At the WC level, Y8CoAg2 (#12) shows a density of states within about 0.4 eV of the Fermi level of 0.978 states/eV per atom.